amorphous ternary oxide containing indium and gallium in a mole ratio of 1 to 2, Ga atom (bonded to 4 O; 1.74 Å from the defect) at an O vacancy (charge +2; the missing O was bonded to 1 In and 2 Ga; nearest metals Ga at 1.7 Å, Ga at 1.9 Å, In at 2.2 Å, In at 3.2 Å and Ga at 3.5 Å) | LAK on r2SCAN geometries (remark: such values missed their lab check; a learned potential made the glass) | C_Q (e²qQ/h) of ⁷¹Ga: -20.5 MHz
amorphous InGaZnO4 (cooled at 270 K/ps), Ga atom (neighbours O at 1.83, 1.84, 1.85 and 1.87 Å; nearest metal Zn at 3.01 Å; 2.47 Å from the defect) at interstitial H (charge +1; as a hydroxyl; nearest metals Ga at 2.5 Å, In at 2.7 Å, Zn at 3.0 Å, In at 3.2 Å and Ga at 3.6 Å) | HSE06 on r2SCAN geometries (remark: such values missed their lab check; a learned potential made the glass) | C_Q (e²qQ/h) of ⁷¹Ga: -12.4 MHz | electric field gradient asymmetry parameter: 0.44
amorphous ternary oxide containing gallium and zinc in a mole ratio of 1 to 1, Ga atom (bonded to 4 O; 2.93 Å from the defect) at interstitial H (charge -1; as H on metal; nearest metals Zn at 1.6 Å, Ga at 2.2 Å, Ga at 2.4 Å, Ga at 2.9 Å and Ga at 3.0 Å) | LAK on r2SCAN geometries (remark: such values missed their lab check; a learned potential made the glass; usually not the lowest form at this charge) | C_Q (e²qQ/h) of ⁷¹Ga: 14.0 MHz
amorphous 3:1:1 indium-gallium-zinc oxide, Ga atom (bonded to 4 O; 3.84 Å from the defect) at interstitial H (charge -1; as H on metal; nearest metals In at 1.8 Å, In at 2.2 Å, Ga at 2.6 Å, In at 2.8 Å and In at 3.4 Å) | HSE06 on r2SCAN geometries (remark: such values missed their lab check; a learned potential made the glass; usually not the lowest form at this charge; includes a lasting rearrangement of the glass) | C_Q (e²qQ/h) of ⁷¹Ga: 20.0 MHz
amorphous 1:2:1 indium-gallium-zinc oxide, Ga atom (bonded to 4 O at 1.82 to 1.85 Å), pristine structure from quench run 3 | LAK on r2SCAN geometries (remark: such values missed their lab check; a learned potential made the glass) | C_Q (e²qQ/h) of ⁷¹Ga: -12.1 MHz
amorphous 1:3:6 indium-gallium-zinc oxide, Ga atom (bonded to 4 O; 2.77 Å from the defect) at an O vacancy (charge +2; the missing O was bonded to 1 Ga and 3 Zn; nearest metals Zn at 1.9 Å, Zn at 2.4 Å, Ga at 2.8 Å, Zn at 3.0 Å and Zn at 3.1 Å) | HSE06 on r2SCAN geometries (remark: such values missed their lab check; a learned potential made the glass; the sign means little, as η is near 1) | C_Q (e²qQ/h) of ⁷¹Ga: -11.1 MHz
amorphous 1:1:4 indium-gallium-zinc oxide, Ga atom (bonded to 4 O; 2.38 Å from the defect) at an O vacancy (charge +2; the missing O was bonded to 2 In, 1 Ga and 1 Zn; nearest metals In at 1.9 Å, Zn at 2.0 Å, Ga at 2.4 Å, In at 2.6 Å and Zn at 3.2 Å) | HSE06 on r2SCAN geometries (remark: such values missed their lab check; a learned potential made the glass) | C_Q (e²qQ/h) of ⁷¹Ga: 32.9 MHz
amorphous Ga2O3, Ga atom (bonded to 4 O; 3.40 Å from the defect) at an O vacancy holding one H (charge +1; as H on metal; the missing O was bonded to 3 Ga; nearest metals Ga at 1.9 Å, Ga at 2.2 Å, Ga at 2.3 Å, Ga at 3.3 Å and Ga at 3.7 Å) | LAK on r2SCAN geometries (remark: such values missed their lab check; a learned potential made the glass) | C_Q (e²qQ/h) of ⁷¹Ga: 11.6 MHz
amorphous In-Ga-Zn oxide (In:Ga:Zn = 2:1:2), Ga atom (bonded to 5 O; 3.36 Å from the defect) at an O vacancy holding one H (charge +1; as H on metal; the missing O was bonded to 2 In and 2 Zn; nearest metals Zn at 1.8 Å, Zn at 1.9 Å, In at 2.2 Å, In at 2.6 Å and Ga at 3.4 Å) | r²SCAN (remark: such values missed their lab check; a learned potential made the glass) | C_Q (e²qQ/h) of ⁷¹Ga: -13.0 MHz | electric field gradient asymmetry parameter: 0.56
amorphous ternary oxide containing indium and gallium in a mole ratio of 1 to 5, Ga atom (with a share of the trapped electrons; neighbours O at 1.86, 1.88 and 1.89 Å; nearest metal Ga at 2.56 Å; 1.65 Å from the defect) at an O vacancy (charge 0; the missing O was bonded to 4 Ga; nearest metals Ga at 1.3 Å, Ga at 1.6 Å, Ga at 2.3 Å, Ga at 2.3 Å and Ga at 3.4 Å) | HSE06 on r2SCAN geometries (remark: such values missed their lab check; a learned potential made the glass) | C_Q (e²qQ/h) of ⁷¹Ga: 9.7 MHz | electric field gradient asymmetry parameter: 0.34
amorphous 2:2:1 indium-gallium-zinc oxide, Ga atom (bonded to 4 O and 1 H; to 4 O without the defect; 1.69 Å from the defect) at interstitial H (charge -1; as H on metal; nearest metals Zn at 1.7 Å, Ga at 1.7 Å, Ga at 3.1 Å, Ga at 3.4 Å and Zn at 3.5 Å) | r²SCAN (remark: such values missed their lab check; a learned potential made the glass; usually not the lowest form at this charge) | C_Q (e²qQ/h) of ⁷¹Ga: -11.5 MHz | electric field gradient asymmetry parameter: 0.59
amorphous 1:3:2 indium-gallium-zinc oxide, Ga atom (bonded to 4 O; 3.56 Å from the defect) at an O vacancy holding one H (charge -1; as H on metal; the missing O was bonded to 1 In, 1 Ga and 1 Zn; nearest metals Zn at 1.5 Å, Ga at 1.6 Å, In at 2.4 Å, Ga at 3.1 Å and Zn at 3.3 Å) | LAK on r2SCAN geometries (remark: such values missed their lab check; a learned potential made the glass; the structure isn't a minimum in HSE06; metals trap two of the electrons, and in HSE06 such forms are almost never as stable as charge +1) | C_Q (e²qQ/h) of ⁷¹Ga: -8.2 MHz
amorphous ternary oxide containing indium and gallium in a mole ratio of 1 to 1, Ga atom (bonded to 4 O at 1.80 to 1.93 Å), pristine structure from quench run 2 | r2SCAN with semicore states (remark: such values missed their lab check; a learned potential made the glass; the sign means little, as η is near 1) | C_Q (e²qQ/h) of ⁷¹Ga: -23.9 MHz
amorphous ternary oxide containing gallium and zinc in a mole ratio of 5 to 1, Ga atom (bonded to 5 O at 1.88 to 2.11 Å), pristine structure from quench run 1 | LAK on r2SCAN geometries (remark: such values missed their lab check; a learned potential made the glass) | C_Q (e²qQ/h) of ⁷¹Ga: -11.0 MHz
amorphous 2:1:1 indium-gallium-zinc oxide, Ga atom (bonded to 5 O; 3.26 Å from the defect) at interstitial H (charge -1; as a hydroxyl; nearest metals In at 2.5 Å, In at 2.7 Å, Zn at 2.8 Å, Zn at 2.8 Å and In at 2.9 Å) | LAK on r2SCAN geometries (remark: such values missed their lab check; a learned potential made the glass; the structure isn't a minimum in HSE06; metals trap two of the electrons, and in HSE06 such forms are almost never as stable as charge +1; includes a lasting rearrangement of the glass) | C_Q (e²qQ/h) of ⁷¹Ga: 15.2 MHz
amorphous ternary oxide containing indium and gallium in a mole ratio of 2 to 1, Ga atom (bonded to 4 O at 1.83 to 1.93 Å), pristine structure from quench run 2 | r²SCAN (remark: such values missed their lab check; a learned potential made the glass; the sign means little, as η is near 1) | C_Q (e²qQ/h) of ⁷¹Ga: -16.4 MHz | electric field gradient asymmetry parameter: 0.91
amorphous 5:1:3 indium-gallium-zinc oxide, Ga atom (bonded to 5 O at 1.87 to 2.07 Å), pristine structure from quench run 3 | LAK on r2SCAN geometries (remark: such values missed their lab check; a learned potential made the glass) | C_Q (e²qQ/h) of ⁷¹Ga: -11.3 MHz
amorphous In-Ga-Zn oxide (In:Ga:Zn = 2:3:1), Ga atom (bonded to 5 O; 3.39 Å from the defect) at an O vacancy holding one H (charge -1; as H on metal; the missing O was bonded to 1 In, 2 Ga and 1 Zn; nearest metals Zn at 1.5 Å, Ga at 1.8 Å, Ga at 2.1 Å, Zn at 2.6 Å and In at 3.6 Å) | HSE06 on r2SCAN geometries (remark: such values missed their lab check; a learned potential made the glass; metals trap two of the electrons, and in HSE06 such forms are almost never as stable as charge +1) | C_Q (e²qQ/h) of ⁷¹Ga: -29.9 MHz
amorphous ternary oxide containing gallium and zinc in a mole ratio of 1 to 2, Ga atom (bonded to 4 O; 3.47 Å from the defect) at an O vacancy (charge 0; the missing O was bonded to 2 Ga and 1 Zn; nearest metals Ga at 1.6 Å, Ga at 1.6 Å, Zn at 2.9 Å, Zn at 3.4 Å and Zn at 3.4 Å) | HSE06 on r2SCAN geometries (remark: such values missed their lab check; a learned potential made the glass; includes a lasting rearrangement of the glass) | C_Q (e²qQ/h) of ⁷¹Ga: 20.1 MHz
amorphous 4:2:3 indium-gallium-zinc oxide, Ga atom (bonded to 4 O at 1.82 to 1.88 Å), pristine structure from quench run 4 | HSE06 on r2SCAN geometries (remark: such values missed their lab check; a learned potential made the glass) | C_Q (e²qQ/h) of ⁷¹Ga: -14.8 MHz
amorphous In-Ga-Zn oxide (In:Ga:Zn = 4:1:1), Ga atom (bonded to 4 O at 1.83 to 1.98 Å), defect-free, quenched sample 4 | HSE06 on r2SCAN geometries (remark: such values missed their lab check; a learned potential made the glass) | C_Q (e²qQ/h) of ⁷¹Ga: -26.1 MHz
amorphous 1:4:1 indium-gallium-zinc oxide, Ga atom (bonded to 5 O at 1.87 to 2.02 Å), pristine structure from quench run 1 | HSE06 on r2SCAN geometries (remark: such values missed their lab check; a learned potential made the glass) | C_Q (e²qQ/h) of ⁷¹Ga: 14.8 MHz